## Ba2AsCl (R-3m, no. 166)
PBE0@PBE results
theoretical band gap Eg: 2.41 eV

## delafossite copper aluminum oxide (R-3m, no. 166), +2% uniaxial strain along [0001], other dimensions held
PBEsol results
theoretical band gap Eg: 1.72 eV

## Mg3HgTe2Se2 (Cmm2, no. 35)
r2SCAN results
theoretical band gap Eg: 1.46 eV

## Co2NiIn3 intermetallic (C2/m, no. 12)
HISS+SOC results
theoretical band gap Eg: 0.00 eV

## scheelite-type lutetium orthovanadate, +2.4% biaxial strain in the (110) plane
r2SCAN results
theoretical band gap Eg: 2.84 eV
experimental value: unstrained LuVO4 (I41/amd): band gap = 3.8 eV (single crystal)

## Sr2AlNbO6 (Fm-3m), +1.6% uniaxial strain along [110]
DD-PBE0 results
theoretical band gap Eg: 5.08 eV

## Al4P2AsSb (Amm2, no. 38), -0.75% biaxial strain in the (001) plane
HSE06 results
theoretical band gap Eg: 0.99 eV

## barium cadmium oxide BaCdO2 (Pnma, no. 62), on the lattice of SrCdO2
HISS results
theoretical band gap Eg: 3.19 eV